DFT results

Compound  Case  Theory  Remark  Highest occupied level of the slab's upper half (relative to vacuum) [eV]  Lowest unoccupied level of the slab's upper half (relative to vacuum) [eV]
otherwise clean, siloxane-terminated (0001) surface of α-quartz SiO2 at an adsorbed HCl coverage of 2.8 nm⁻²  periodic surface cell, 1.44 nm² in area  HSE06//r2SCAN+rVV10  a rebuilt layer, which a real surface needn't reach  -9.20  -1.36
a rearranged form of amorphous InGaZnO4 with OH, after replacing 0.9 OH per nm² by Cl  1.16 nm² cell  r2SCAN+rVV10  one patch of a glass that a learned potential made  -7.06  -4.72
hydroxylated α-Al2O3(0001), with 15.3 bridging OH per nm², after adsorbing 5.8 HF per nm²  1.37 nm² cell  r2SCAN+rVV10  a rebuilt layer, which a real surface needn't reach  -7.13  -0.94
MgO(100), bare before modification, with each of 0.7 O per nm² replaced by 2 Cl  periodic surface cell, 1.41 nm² in area  r2SCAN+rVV10  -  -5.98  -1.74
Br-substituted rutile TiO2(110) (initially bare, 3.5 O/nm² replaced, 2 Br per O)  periodic surface cell, 1.15 nm² in area  r2SCAN+rVV10  sensitive to the slab's thickness  -7.33  -5.88
surface of amorphous HfO2, initially clean, with HF adsorbed at an areal density of 2.5 nm⁻²  periodic surface cell, 1.20 nm² in area  r2SCAN+rVV10  a rebuilt layer, which a real surface needn't reach; one patch of a glass that a learned potential made  -6.37  -2.03
(10-10)-oriented wurtzite ZnO with 8.9 HBr/nm² adsorbed on a previously adsorbate-free surface  periodic surface cell, 1.34 nm² in area  r2SCAN+rVV10  a rebuilt layer, which a real surface needn't reach  -7.56  -5.87
4H-SiC(0001), with one H on each top Si atom, after adsorbing 6.1 HCl per nm²  periodic surface cell, 0.98 nm² in area  HSE06//r2SCAN+rVV10  a rebuilt layer, which a real surface needn't reach; on the hexagonally stacked one of this polytype's two terraces; r2SCAN+rVV10 missed its lab check on level shifts  -6.50  -3.32